Calculations on the (001) face of Ba4IrO7 in P-1 (on: anion) with r2SCAN meta-GGA yield a H adsorption energy at an anion site of -1.66 eV. With r2SCAN meta-GGA, we obtain for the (100) face of Sr4Ni3O10 in P21/c (on: anion) a H adsorption energy at an anion site of -1.53 eV. Calculations on the (001) face of Mg3Mo7O24 in P21 (on: anion, u: Mo 1.0) with r²SCAN+U with 1 eV on Mo yield a H adsorption energy at an anion site of -2.05 eV. With r²SCAN+U, we obtain for the (001) surface of Ba6Mo5O20(BO3) in P-1 (on: anion) a H adsorption energy at an anion site of -2.21 eV. Calculations on the (001) face of CeBiHf10O24 in P1 (on: anion) with r2SCAN meta-GGA yield a H adsorption energy at an anion site of -2.24 eV. With r2SCAN meta-GGA, we obtain for the (001) face of Y2CrO6 in Pnma a H adsorption energy at an anion site of -0.54 eV. With r²SCAN+U, we obtain for the (110) face of orthorhombic CaMoO3 a H adsorption energy at an anion site of -0.34 eV. Calculations on the (100) surface of Li2ZnMn3O8 in P213 (on: anion) with r2SCAN meta-GGA yield a H adsorption energy at an anion site of -1.50 eV. Calculations on the (100) surface of WMo2O8 in C2/m with r²SCAN+U+rVV10 yield a H adsorption energy at an anion site of 0.05 eV. With r²SCAN+U, we obtain for the (110) face of GeV2O6 in P42/mnm (on: anion) a H adsorption energy at an anion site of -1.21 eV. Calculations on the (0001) face of SrMnTeO6 in P312 (on: anion) with r2SCAN meta-GGA yield a H adsorption energy at an anion site of -0.55 eV. With r²SCAN+U, we obtain for the (101) surface of Sr3CrO5 in P4/ncc (on: anion) a H adsorption energy at an anion site of -1.08 eV. Calculations on the (100) face of Sr8AlV3O16 in C2/m (on: anion, u: V 2) with r²SCAN+U with 2 eV on V yield a H adsorption energy at an anion site of -1.27 eV. With r²SCAN+U, we obtain for the (011) surface of CoVO4 in Cmcm (on: anion) a H adsorption energy at an anion site of -1.75 eV. With r²SCAN+U, we obtain for the (0001) surface of Mn3Si2O(PO4)6 in R-3 (on: anion) a H adsorption energy at an anion site of -3.34 eV. Calculations on the (100) surface of NiAl3Si2O10 in P-1 with r2SCAN meta-GGA yield a H adsorption energy at an anion site of -1.76 eV. Calculations on the (110) face of pyrochlore Y2Mn2O7 (on: anion) with r²SCAN+U yield a H adsorption energy at an anion site of -2.38 eV. Calculations on the (100) face of MgFe5O9 in P21/c (on: anion) with r²SCAN+U yield a H adsorption energy at an anion site of -2.37 eV. With r2SCAN meta-GGA, we obtain for the (100) face of RbBiSiO5 in Pna21 (on: anion) a H adsorption energy at an anion site of -2.18 eV. With r²SCAN+U, we obtain for the (201) face of titanium dioxide in C2/m (on: anion) a H adsorption energy at an anion site of -0.28 eV. With r2SCAN meta-GGA, we obtain for the (001) face of sodium dimolybdate in Cmce (on: anion) a H adsorption energy at an anion site of -0.40 eV. With r2SCAN meta-GGA, we obtain for the (11-1) face of Sr3MoO6 in P1 (on: anion) a H adsorption energy at an anion site of -1.37 eV.